Compound, Symmetry, System, Theory, Remark, Result
an extra Cs atom in amorphous Si2N2O, -, Fermi level at mid-gap, DFT (r2SCAN), not checked against measurements; a learned potential made the glass; the guest binds to a flaw of the glass in some cells, most stable charge state 1 e
Ca interstitial in a-In2O3, -, "ε_F = E_g/2, referenced to the VBM", DD-PBE0 on r²SCAN geometries, not checked against measurements; a learned potential made the glass, most stable charge state 2 e
silicon (Si), Fd-3m, "Si-site Ag impurity at the 30-degree Shockley partial dislocation, Burgers vector 1/6⟨112⟩, line along ⟨110⟩, glide plane (111), core structure: glide set, with its core atoms paired along the line, one defect per 15.4 Å of line", HSE06 on r²SCAN geometries, not checked against measurements, "thermodynamically stable defect charge state at the core, midgap Fermi level -1 e; stable q (bulk site, E_F − E_V = E_g/2) 0.00 e; (+1/0) transition level above the bulk valence band maximum for the defect at the dislocation core 0.22 eV; (0/-1) transition level above the bulk valence band maximum for the defect at the dislocation core 0.52 eV; ε(+1/0) − E_VBM in the bulk 0.16 eV; ε(0/-1) − E_VBM in the bulk 0.78 eV"
an extra Mn atom in fluorosilicate glass (SiOF) with 7% F, -, Fermi level at mid-gap, HSE06 on r²SCAN geometries, not checked against measurements; the glass is a bond-switching model; no lower charge was tried, most stable charge state 2 e
SiC, P63mc, "V on Si's site at the C core of the Frank partial of vacancy type, 4H polytype, Burgers vector 1/4[0001], line along ⟨11-20⟩, fault plane (0001), lowest core structure found, one defect per 12.3 Å of line", HSE06 on r²SCAN geometries, not checked against measurements, "thermodynamically stable defect charge state at the core, midgap Fermi level 0.00 e; stable q (bulk site, E_F − E_V = E_g/2) 0.00 e; (+1/0) transition level above the bulk valence band maximum for the defect at the dislocation core 0.83 eV; (0/-1) transition level above the bulk valence band maximum for the defect at the dislocation core 1.64 eV; ε(+1/0) − E_VBM in the bulk 1.05 eV; ε(0/-1) − E_VBM in the bulk 1.96 eV"
GaN, P63mc, "Na on Ga's site at the threading edge (a-type) dislocation, Burgers vector 1/3⟨11-20⟩, line along [0001], glide plane (1-100), core structure: 8 ring, one defect per 10.4 Å of line", HSE06 on r²SCAN geometries, not checked against measurements, "thermodynamically stable defect charge state at the core, midgap Fermi level -1 e; stable q (bulk site, E_F − E_V = E_g/2) -2 e; (0/-1) transition level above the bulk valence band maximum for the defect at the dislocation core 1.20 eV; (-1/-2) transition level above the bulk valence band maximum for the defect at the dislocation core 1.99 eV; ε(+1/0) − E_VBM in the bulk 0.51 eV; ε(0/-1) − E_VBM in the bulk 0.97 eV"
an extra Ga atom in amorphous Ta3N5, -, Fermi level at mid-gap, HSE06 on r²SCAN geometries, not checked against measurements; a learned potential made the glass, most stable charge state 3 e
W interstitial in a-In2O3, -, "ε_F = E_g/2, referenced to the VBM", DFT (r2SCAN), "not checked against measurements; a learned potential made the glass; the cell was lower at charge +4 and +5, which isn't counted", most stable charge state 6 e
boron arsenide (BAs), F-43m, "B-site In in the core of the 30° B-core Shockley partial, Burgers vector 1/6⟨112⟩, line along ⟨110⟩, glide plane (111), core structure: glide set, with its core atoms paired along the line, one defect per 13.5 Å of line", HSE06 on r²SCAN geometries, not checked against measurements, "thermodynamically stable defect charge state at the core, midgap Fermi level 0.00 e; stable q (bulk site, E_F − E_V = E_g/2) 0.00 e"
carbon (C), Fd-3m, "hydrogen interstitial at the extrinsic Frank partial, Burgers vector 1/3⟨111⟩, line along ⟨110⟩, fault plane (111), core structure: 5/7 ring, with every atom fourfold, one defect per 10.1 Å of line", HSE06 on r²SCAN geometries, not checked against measurements, "thermodynamically stable defect charge state at the core, midgap Fermi level 0.00 e; stable q (bulk site, E_F − E_V = E_g/2) 0.00 e; (+1/0) transition level above the bulk valence band maximum for the defect at the dislocation core 0.63 eV; (0/-1) transition level above the bulk valence band maximum for the defect at the dislocation core 3.06 eV; ε(+1/0) − E_VBM in the bulk 1.55 eV; ε(0/-1) − E_VBM in the bulk 3.97 eV"
an extra Ag atom in amorphous TiO2, -, Fermi level at mid-gap, PBEsol on r²SCAN geometries, not checked against measurements; a learned potential made the glass, most stable charge state 1 e
Ni interstitial in a-Zn2SiO4, -, "ε_F = E_g/2, referenced to the VBM", DD-PBE0 on r²SCAN geometries, not checked against measurements; a learned potential made the glass, most stable charge state 2 e
Ir interstitial in a-ZnSnO3, -, "ε_F = E_g/2, referenced to the VBM", r²SCAN+rVV10 on r²SCAN geometries, not checked against measurements; a learned potential made the glass, most stable charge state 3 e
gallium arsenide (GaAs), F-43m, "Li interstitial at the Ga-core 90° Shockley partial dislocation, Burgers vector 1/6⟨112⟩, line along ⟨110⟩, glide plane (111), core structure: glide set, with the double-period reconstruction, one defect per 16.0 Å of line", HSE06 on r²SCAN geometries, not checked against measurements, "thermodynamically stable defect charge state at the core, midgap Fermi level 1 e; stable q (bulk site, E_F − E_V = E_g/2) 1 e"
Ag interstitial in a-ZrSiO4, -, "ε_F = E_g/2, referenced to the VBM", r²SCAN+rVV10 on r²SCAN geometries, not checked against measurements; a learned potential made the glass, most stable charge state 1 e
Ru interstitial in a-SnO2, -, "ε_F = E_g/2, referenced to the VBM", DD-PBE0 on r²SCAN geometries, "not checked against measurements; a learned potential made the glass; the cell was lower at charge +1, +2, +3 and +4, which isn't counted; charge or spin leaves the guest in some cells; an electronic state is unsure", most stable charge state 0.00 e
an extra Ru atom in amorphous ZrSiO4, -, Fermi level at mid-gap, HSE06 on r²SCAN geometries, not checked against measurements; a learned potential made the glass, most stable charge state 2 e
one extra Ta atom in 7% F fluorosilicate glass (SiOF), -, "ε_F = E_g/2, referenced to the VBM", DFT (r2SCAN), not checked against measurements; the glass is a bond-switching model; no lower charge was tried, most stable charge state 0.00 e
GaP, F-43m, "interstitial Li at the Ga core of the 30° Shockley partial, Burgers vector 1/6⟨112⟩, line along ⟨110⟩, glide plane (111), core structure: glide set, with its core atoms paired along the line, one defect per 15.4 Å of line", HSE06 on r²SCAN geometries, not checked against measurements, "thermodynamically stable defect charge state at the core, midgap Fermi level 1 e; stable q (bulk site, E_F − E_V = E_g/2) 1 e"